First-principles data

1. pristine InAs(110) surface, reaction Ti(NMe2)4 → Ti(NMe2)3* + NMe2* (dissociative adsorption), 1.57 nm² cell: r2SCAN+rVV10 (remark: the saddle covers only a later part of the step) Ti-As distance at the transition state (a bond that the reaction forms) 2.66 Å, N-In distance at the transition state (a bond that the reaction forms) 2.14 Å, Ti-N distance at the transition state (a bond that the reaction breaks) 3.06 Å, lower bound on the transition state's imaginary frequency 35 cm-1